Simulation summary

Formula; Case; Method; Remark; Result
excess Zn atom in non-crystalline Ni₆₀Nb₄₀; largest-void insertion with ionic relaxation, mean of the per-site values; PBEsol on r²SCAN geometries; "the same calculation in r2SCAN missed its lab check; a learned potential made the glass; single hops understate the barrier to diffusion"; barrier of the easiest single hop 1.25 eV
an extra In atom in amorphous W50Si20N30; relaxed from the largest voids, mean over sites; PBEsol on r²SCAN geometries; "the same calculation in r2SCAN missed its lab check; a learned potential made the glass; the glass settled further at some sites; other atoms move most in some hops; single hops understate the barrier to diffusion"; barrier of the easiest single hop 2.00 eV
an extra K atom in amorphous Hf41Si11N48; relaxed from the largest voids, mean over sites; RPBE on r²SCAN geometries; "the same calculation in r2SCAN missed its lab check; a learned potential made the glass; other atoms move most in some hops; single hops understate the barrier to diffusion"; "barrier of the easiest single hop 0.93 eV; solution energy at the easiest hop's saddle (against bulk K) 2.95 eV"
excess Pt atom in non-crystalline Ru₅₀Ta₅₀; largest-void insertion with ionic relaxation, mean of the per-site values; RPBE on r²SCAN geometries; "the same calculation in r2SCAN missed its lab check; a learned potential made the glass; single hops understate the barrier to diffusion"; barrier of the easiest single hop 1.33 eV